Al3As2P in Imm2 by HSE06 → theoretical energy gap 2.2 eV
Y₂Ni₂BiSb(112̄0) surface in R3m, 9.1 Å film by PBE+U (remark: doubtful: it includes the strain energy of another functional's geometry) → surface energy 1.1 J m⁻²
W2S3Se in P3m1, neutral H interstitial, 24-atom cell by PBE+D3(BJ) → maximum atomic displacement in the host lattice 0.086 angstrom
BiSb₃Te₆ in Cm, ultrathin sheet, 1 layer by PBE+D3(BJ) → EA 4.2 eV
Mn2V2O7 in C2/m, (110) surface, 15.0 Å film by PBEsol → maximum atom-resolved spin moment 3.790 μB
MgCdZn2O4 in Amm2, (010) surface, 12.0 Å film by LDA → theoretical energy gap 0.0 eV
1T-Sc₂CCl₂ in P3̄m1, ultrathin sheet, 3 layers by LDA (VWN) → theoretical minimum direct band gap 1.019 eV
InGaS₃ in R3c, neutral indium vacancy, 30-atom cell, from the pure elements by r2SCAN (remark: doubtful: it includes the strain energy of another functional's geometry) → energy of formation 5.7 eV